Crystal, Space group, Functional, Result
Y₈GeSb₄Se₃, R3̄m, r2SCAN+rVV10, Y 4d orbital occupancy per atom 2.0; occupied Y 4d band center relative to the Fermi level -3.23 eV; Ge 4s orbital occupancy per atom 1.4; occupied Ge 4s band center relative to the Fermi level -8.38 eV; Ge 4p orbital occupancy per atom 3.3; occupied Ge 4p band center relative to the Fermi level -1.96 eV
BaZn3Al3, P21/m, r²SCAN, Ba 5p orbital occupancy per atom 6.0; occupied Ba 5p band center relative to the Fermi level -13.75 eV; Zn 3d orbital occupancy per atom 9.9; occupied Zn 3d band center relative to the Fermi level -7.72 eV; Al 3p orbital occupancy per atom 2.8; occupied Al 3p band center relative to the Fermi level -3.40 eV
La3CoInS7, P63, r²SCAN, "La 5d orbital occupancy per atom 1.7; La 4f orbital occupancy per atom 0.2; lanthanum 4f band centre (filled states only, valence band top at zero) -1.62 eV; Co 3d orbital occupancy per atom 7.4; cobalt 3d band centre (filled states only, valence band top at zero) -2.44 eV; In 5s orbital occupancy per atom 0.9"
BaPt₂SnSb, P2₁/m, r²SCAN, Sn 5p orbital occupancy per atom 2.9; occupied Sn 5p band center relative to the Fermi level -3.14 eV; Sb 5s orbital occupancy per atom 1.7; occupied Sb 5s band center relative to the Fermi level -9.87 eV; Sb 5p orbital occupancy per atom 3.6; occupied Sb 5p band center relative to the Fermi level -3.67 eV